DFT results

DFT-r2SCAN run on Al interstitial in a-Al2SiO5, +1 charge state, Fermi level at the middle of the gap, averaged over supercells using the most stable site in each (remark: not checked against measurements; a learned potential made the glass) finished: solution energy (against bulk Al) = -0.53 eV
DFT-r2SCAN run on an extra V atom in amorphous WSi2, relaxed from the largest voids, mean over sites (remark: not checked against measurements; a learned potential made the glass) finished: solution energy (against bulk V) = -0.70 eV
PBEsol on r²SCAN geometries run on titanium aluminum nitride (Ti2AlN) (#194), Cr_Ti center (remark: not checked against measurements) finished: solution energy (against bulk Cr and bulk Ti) = 1.86 eV
r²SCAN on r²SCAN+rVV10 geometries run on a-SnO2, one H2O molecule, min.-energy site, 1 cell, d(center–nearest atom) = 1.91 Å in pristine glass, min. contact d(H···O) = 1.34 Å (remark: not checked against measurements; a learned potential made the glass; for the intact gas, which may also react with the glass) finished: solution energy (from the free gas, negative if bound) = -0.58 eV
DFT-r2SCAN run on Ag dissolved interstitially in a-SiCN:H with 21% H, +1 charge state, Fermi level at the middle of the gap, averaged over supercells using the most stable site in each (remark: not checked against measurements; the glass is a bond-switching model; the guest binds to a flaw of the glass in some cells; the glass settled further in some cells) finished: solution energy (against bulk Ag) = 1.64 eV, solution energy (against a free Ag atom) = -1.24 eV
DFT-r2SCAN run on AuAl2 (gold dialuminide) (#225), Ru_Au center (remark: not checked against measurements) finished: solution energy (against bulk Ru and bulk Au) = 0.33 eV
RPBE on r²SCAN geometries run on Pd interstitial in a-Ta50C25N25, largest-void insertion with ionic relaxation, mean of the per-site values (remark: not checked against measurements; a learned potential made the glass; the glass settled further at some sites) finished: solution energy (against bulk Pd) = 0.46 eV
PBEsol on rescaled r²SCAN geometries run on MoP (P-6m2), interstitial O, most stable site, O next to 3 Mo and 6 P, O taken from O2 gas (remark: not checked against measurements) finished: solution energy (without zero-point energy) = 0.31 eV, solution energy (with zero-point energy from r2SCAN) = 0.36 eV